First-principles data

RPBE//r2SCAN+rVV10 gives the removal of one surface atom as GeH2(g) on germanium (100) surface, initially bare with p(2×2) buckled dimers, with 12.5 × 10¹⁴ H atoms/cm² adsorbed (1.28 nm² surface cell) (remark: not checked against measurements; a rebuilt layer, which a real surface needn't reach; an upper bound) a removal energy at the easiest site found, with any ligands taken from the surface of 1.66 eV.
RPBE//r2SCAN+rVV10 gives the removal of one surface atom as H2O(g) on initially bare amorphous InGaZnO4, after adsorbing 12.0 H per nm² (1.16 nm² cell) (remark: not checked against measurements; a rebuilt layer, which a real surface needn't reach; an upper bound; one patch of a glass that a learned potential made) a removal energy at the easiest site found, with any ligands taken from the surface of 0.65 eV.
RPBE//r2SCAN+rVV10 gives the removal of one surface atom as GeCl(g) on O-modified Cl:Si0.5Ge0.5(100)-(2×1) (6.5 O adsorbed per nm², initially one Cl per dimer atom) (1.23 nm² surface cell) (remark: not checked against measurements; a rebuilt layer, which a real surface needn't reach; an upper bound; one random arrangement of the alloy) a removal energy at the easiest site found, with any ligands taken from the surface of 1.40 eV.
RPBE//r2SCAN+rVV10 predicts that the removal of one surface atom as Al(g) on H/Al(111) with 29.0 H atoms nm⁻² adsorbed on the originally clean surface (0.83 nm² surface cell) (remark: not checked against measurements; a rebuilt layer, which a real surface needn't reach; an upper bound) has a removal energy at the easiest site found, with any ligands taken from the surface of 3.10 eV.
r2SCAN+rVV10 gives the removal of one surface atom as ZrF4(g) on initially adsorbate-free monoclinic ZrO2(-111) after uptake of 6.8 HF per nm² (1.33 nm² surface cell) (remark: not checked against measurements; a rebuilt layer, which a real surface needn't reach; an upper bound) a removal energy at the easiest site found, with any ligands taken from the surface of 6.85 eV.
r2SCAN+rVV10 predicts that the removal of one surface atom as SiH2(g) on H-terminated Si(111) (one H per top Si atom) with 5.2 H per nm² additionally adsorbed (1.15 nm² surface cell) (remark: not checked against measurements; a rebuilt layer, which a real surface needn't reach; an upper bound) has a removal energy at the easiest site found, with any ligands taken from the surface of 3.03 eV.
RPBE//r2SCAN+rVV10 predicts that the removal of one surface atom as InF3(g) on fluorinated cubic bixbyite In2O3(111) (initial bridging F density 3.4 nm⁻²) at an adsorbed HF coverage of 1.1 nm⁻² (1.78 nm² surface cell) (remark: not checked against measurements; a rebuilt layer, which a real surface needn't reach; an upper bound) has a removal energy at the easiest site found, with any ligands taken from the surface of 3.35 eV.
HSE06//r2SCAN+rVV10 gives the removal of one surface atom as SiF4(g) on α-cristobalite SiO2(101) slab with 2.5 HF nm⁻² adsorbed on its F-covered face (initially 4.9 F nm⁻²) (1.63 nm² surface cell) (remark: not checked against measurements; a rebuilt layer, which a real surface needn't reach; an upper bound) a removal energy at the easiest site found, with any ligands taken from the surface of 5.32 eV.
RPBE//r2SCAN+rVV10 gives the removal of one surface atom as NO(g) on initially bare (100) surface of TiN after replacing 2.8 N per nm² with 2 O each (0.71 nm² surface cell) (remark: not checked against measurements; a rebuilt layer, which a real surface needn't reach; an upper bound) a removal energy at the easiest site found, with any ligands taken from the surface of 6.83 eV.
rev-vdW-DF2//r2SCAN+rVV10 predicts that the removal of one surface atom as CuF2(g) on initially bare Cu(111), after adsorbing 13.7 F per nm² (0.66 nm² cell) (remark: not checked against measurements; a rebuilt layer, which a real surface needn't reach; an upper bound) has a removal energy at the easiest site found, with any ligands taken from the surface of 2.86 eV.
r2SCAN+rVV10 gives the removal of one surface atom as HfCl4(g) on HCl-adsorbed a-HfO2 (15.1 HCl/nm², initially bare surface) (1.20 nm² surface cell) (remark: not checked against measurements; a rebuilt layer, which a real surface needn't reach; an upper bound; one patch of a glass that a learned potential made) a removal energy at the easiest site found, with any ligands taken from the surface of 1.64 eV.
RPBE//r2SCAN+rVV10 predicts that the removal of one surface atom as Ru(g) on Ru(0001), with a quarter layer of O in hcp hollows (2×2) (1.01 nm² cell) (remark: not checked against measurements; an upper bound) has a removal energy at the easiest site found, with any ligands taken from the surface of 6.69 eV.
r2SCAN+rVV10 predicts that the removal of one surface atom as AlF3(g) on surface obtained from bare a-Al2O3 by exchanging 9.9 O per nm² for 2 F apiece (1.11 nm² surface cell) (remark: not checked against measurements; a rebuilt layer, which a real surface needn't reach; an upper bound; one patch of a glass that a learned potential made; the slab may be too thin) has a removal energy at the easiest site found, with any ligands taken from the surface of 3.40 eV.
RPBE//r2SCAN+rVV10 gives the removal of one surface atom as IrCl3(g) on Ir(111), with a quarter layer of O in fcc hollows (2×2), after adsorbing 15.7 Cl per nm² (1.02 nm² cell) (remark: not checked against measurements; a rebuilt layer, which a real surface needn't reach; an upper bound; r2SCAN+rVV10's magnetism here may be an artefact) a removal energy at the easiest site found, with any ligands taken from the surface of 1.32 eV.
r2SCAN+rVV10 predicts that the removal of one surface atom as MoF4(g) on F/Mo(110) with 4.8 F atoms nm⁻² adsorbed on the originally clean surface (0.84 nm² surface cell) (remark: not checked against measurements; an upper bound) has a removal energy at the easiest site found, with any ligands taken from the surface of 7.82 eV.
r2SCAN+rVV10 predicts that the removal of one surface atom as AlF3(g) on AlN(10-10), with one F on each top Al and one H on each top N, after replacing 4.3 N per nm² by 3 F each (0.93 nm² surface cell) (remark: not checked against measurements; a rebuilt layer, which a real surface needn't reach; an upper bound) has a removal energy at the easiest site found, with any ligands taken from the surface of 3.28 eV.
RPBE//r2SCAN+rVV10 gives the removal of one surface atom as ZnF2(g) on fluorinated wurtzite ZnO(0001) (5.6 bridging F/nm²) after substitution of 3.7 O/nm² by 2 F each (1.08 nm² surface cell) (remark: not checked against measurements; an upper bound; the polar slab has an unscreened field) a removal energy at the easiest site found, with any ligands taken from the surface of 1.92 eV.
RPBE//r2SCAN+rVV10 predicts that the removal of one surface atom as GaBr3(g) on rearranged form of bare β-Ga2O3(010), after adsorbing 5.1 HBr per nm² (1.37 nm² cell) (remark: not checked against measurements; a rebuilt layer, which a real surface needn't reach; an upper bound) has a removal energy at the easiest site found, with any ligands taken from the surface of 1.57 eV.